Simulation summary

MACE-MPA-0 (machine-learned potential) predicts that a phosphorus-on-tellurium substitution (5-fold site) in Ba2SnTe3 [#2] (sublattice concentration 1/18) has a substitution energy of 1.32 eV.

SCAN+rVV10 gives a copper-on-zinc substitution in LiNbO3-type ZnTiO3 (sublattice concentration 1/8) (remark: doubtful: it includes the strain energy of another functional's geometry) a substitution energy of 2.00 eV.

r²SCAN predicts that a cobalt-on-nickel substitution in Mg2NiO4 [#74] (sublattice concentration 1/8) has a substitution energy of -0.39 eV.

r²SCAN gives a bromine-on-fluorine substitution in RbH2OF [#62] (sublattice concentration 1/8) a substitution energy of 2.49 eV.

r²SCAN+SOC gives a lithium-on-zinc substitution in BaMgZn2Ga2 [#164] (sublattice concentration 1/18) a substitution energy of 0.14 eV.

HSE06 predicts that a zinc-on-palladium substitution in ZrPdAs [#194] (sublattice concentration 1/12) (remark: doubtful: it includes the strain energy of another functional's geometry) has a substitution energy of 1.76 eV.

r²SCAN+rVV10 predicts that a gold-on-copper substitution in LuCuAs2 [#129] (sublattice concentration 1/8) (remark: doubtful: it includes the strain energy of another functional's geometry) has a substitution energy of 0.60 eV.

MACE-MPA-0 (machine-learned potential) predicts that a cobalt-on-bismuth substitution in GeBi2Te4 [#166] (sublattice concentration 1/8) (remark: doubtful: it includes the strain energy of another functional's geometry) has a substitution energy of 1.33 eV.

PBEsol predicts that Pb substituting for Ta in Ta2Nb3Ru5 [P2/m] (1 in 6) has a substitution energy of 2.00 eV.

HSE06 gives S substituting for O (4-fold site) in CaGeO3 perovskite [Pnma] (1 in 24) a substitution energy of 4.72 eV.

HSE06 gives a selenium-on-tellurium substitution (site 1 of 6) in TiMo3S2Te6 [#156] (sublattice concentration 1/24) (remark: doubtful: it includes the strain energy of another functional's geometry) a substitution energy of -1.00 eV.

PBEsol predicts that a silicon-on-tin substitution in Rh7Sn [#225] (sublattice concentration 1/4) has a substitution energy of -0.82 eV.

r²SCAN+rVV10 predicts that Mn substituting for Ru in B2 TiRu [Pm-3m] (1 in 16) (remark: doubtful) has a substitution energy of 1.17 eV.

HSE06 predicts that a silicon-on-aluminum substitution (site 1 of 2) in ordered W1.5Mo1.5Al [#25] (sublattice concentration 1/8) has a substitution energy of -0.24 eV.

r²SCAN+rVV10 predicts that an aluminum-on-nickel substitution in K2PdNiH6 [#164] (sublattice concentration 1/6) (remark: doubtful: it includes the strain energy of another functional's geometry) has a substitution energy of 0.45 eV.

r²SCAN+SOC gives an iridium-on-rhodium substitution in SrRhPF [#129] (sublattice concentration 1/8) (remark: doubtful) a substitution energy of 0.34 eV.